Task: estimate the DD-r2SCANH result for S_In^0 (site 8 of 8) in In8S2Se3Te3 (#6) (supercell size: 32 atoms).
Answer: calculated E_LUMO − E_HOMO 0.773 eV, net magnetic moment of the simulation cell (spin only) 1 Bohr magnetons and maximum site-projected spin moment 0.469 Bohr magnetons

Task: estimate the HSE result for Cd_Cu in Cu2MgSe4Sn (#31) (substitution level 1/8).
Answer: calculated E_LUMO − E_HOMO 0.000 eV

Q: What does LDA give for Ga_Cd in CdHgSTe (#8) (25% Ga-doped, at a (11-20) biaxial strain of +1.5% (ordered structure's axes))?
A: The calculated E_LUMO − E_HOMO is 0.000 eV.

Task: estimate the LDA result for As_P^0 in As2In4PSb (#111) (supercell size: 32 atoms).
Answer: calculated E_LUMO − E_HOMO 0.000 eV

Q: What does LC-ωPBE give for Rb_i^0 in Cl6LiRb2Ti (#164) (supercell size: 30 atoms)?
A: The calculated E_LUMO − E_HOMO is 1.134 eV, the net magnetic moment of the simulation cell (spin only) is 4 Bohr magnetons and the maximum site-projected spin moment is 1.233 Bohr magnetons.

Q: What does GGA-PBEsol give for vanadium at the Si position in hexagonal Si2W (#180) (substitution level 1/18) (remark: doubtful: the moment doesn't fit the electron count, so bands are partly filled on this k-mesh)?
A: The calculated E_LUMO − E_HOMO is 0.000 eV.

Task: estimate the B1WC result for Hf substituting for Sc in ScCo (Pm-3m) (1 in 16) (remark: doubtful: the moment doesn't fit the electron count, so bands are partly filled on this k-mesh).
Answer: calculated E_LUMO − E_HOMO 0.000 eV, net magnetic moment of the simulation cell (spin only) 2.5 Bohr magnetons and maximum site-projected spin moment 1.109 Bohr magnetons

Q: What does r2SCAN+rVV10 give for Sc_Ti (site 2 of 2) in AlFe2GaRh2Ti2 (#115) (substitution level 1/8)?
A: The calculated E_LUMO − E_HOMO is 0.000 eV.

Task: estimate the WC result for Pd_Ta in TaTe4 (#15) (substitution level 1/6).
Answer: calculated E_LUMO − E_HOMO 0.000 eV

Task: estimate the HSE result for AsIn4NP2 (#6).
Answer: calculated E_LUMO − E_HOMO 0.087 eV

Q: What does N12 give for As_Sn in atokite (Pd3Sn) (substitution level 1/8)?
A: The calculated E_LUMO − E_HOMO is 0.000 eV.

Q: What does r2SCAN0 give for Li_Cr^0 in CrLi2NaO4 (#121) (supercell size: 32 atoms)?
A: The calculated E_LUMO − E_HOMO is 1.892 eV, the net magnetic moment of the simulation cell (spin only) is 3 Bohr magnetons and the maximum site-projected spin moment is 0.873 Bohr magnetons.

Q: What does SOGGA give for Se_As in AgAsS (#62) (substitution level 1/8)?
A: The calculated E_LUMO − E_HOMO is 0.000 eV.

Task: estimate the BEEF-vdW result for Sb_Ge (site 2 of 7) in Ge7Y4 (#4) (substitution level 1/28).
Answer: calculated E_LUMO − E_HOMO 0.000 eV

Task: estimate the HSE result for Al substituting for Zn (site 2 of 6) in MgZn6O7 (R3m) (4.17% Al).
Answer: calculated E_LUMO − E_HOMO 0.000 eV

Q: What does GGA-PBEsol give for Ga substituting for Ge (next to 1 S and 5 Te) in Ge6SSeTe4 (Pm) (1 in 24)?
A: The calculated E_LUMO − E_HOMO is 0.000 eV.

Task: estimate the LDA result for chalcopyrite CuGaSe2 (I-42d).
Answer: calculated E_LUMO − E_HOMO 0.021 eV

Q: What does rMS-RPBEl give for Se_Te^0 (next to 1 Cd and 3 Hg) in Cd2Hg4Se3Te3 (#8) (supercell size: 36 atoms)?
A: The calculated E_LUMO − E_HOMO is 0.020 eV.

Q: What does LDA give for Rb_Cs in CsKMgPb (#11) (x_Rb = 25%)?
A: The calculated E_LUMO − E_HOMO is 0.000 eV.

Q: What does SOGGA11 give for C_N (next to 3 Al and 1 Ga) in Al3GaN2P2 (#8) (substitution level 1/8)?
A: The calculated E_LUMO − E_HOMO is 0.000 eV.

Task: estimate the HSE result for Al_Ge (next to 1 S) in Ge2STe (#26) (substitution level 1/16).
Answer: calculated E_LUMO − E_HOMO 0.000 eV

Q: What does rVV10 give for a neutral Sb vacancy in Bi2SbSe3 (P-3m1) (36-atom cell)?
A: The calculated E_LUMO − E_HOMO is 0.000 eV.

Task: estimate the HSE result for Sb_Te (site 1 of 3) in Hg6SSe2Te3 (#1) (substitution level 1/9).
Answer: calculated E_LUMO − E_HOMO 0.000 eV

Task: estimate the optB86b-vdW result for Vac_Ge^0 (next to 1 C) in C3Ge4Si3 (#8) (supercell size: 30 atoms).
Answer: calculated E_LUMO − E_HOMO 0.000 eV